Q: What does DD-RSH-CAM give for Ir_Zr in t-ZrO2?
A: The closest iridium–oxygen distance, charge state +7 is 1.77 Å, the displacement of Ir from the lattice site in charge state +7 is 0.05 Å, the closest iridium–oxygen distance, charge state +6 is 1.78 Å, the displacement of Ir from the lattice site in charge state +6 is 0.07 Å, the closest iridium–oxygen distance, charge state +2 is 1.84 Å and the displacement of Ir from the lattice site in charge state +2 is 0.47 Å.

Q: What does r2SCAN give for Ir_Si in alpha-quartz SiO2 (remark: this charge state isn't settled)?
A: The closest iridium–oxygen distance, charge state -3 is 1.90 Å and the displacement of Ir from the lattice site in charge state -3 is 0.82 Å.

Q: What does HSE06 give for Ir_In in bixbyite In2O3 (Wyckoff 8a site, 6-fold coordinated by O, mean neighbour distance 2.18 Å)?
A: The closest iridium–oxygen distance, charge state +3 is 1.93 Å, the displacement of Ir from the lattice site in charge state +3 is 0.00 Å, the closest iridium–oxygen distance, charge state +2 is 1.92 Å, the displacement of Ir from the lattice site in charge state +2 is 0.00 Å, the closest iridium–oxygen distance, charge state +1 is 2.00 Å and the displacement of Ir from the lattice site in charge state +1 is 0.00 Å.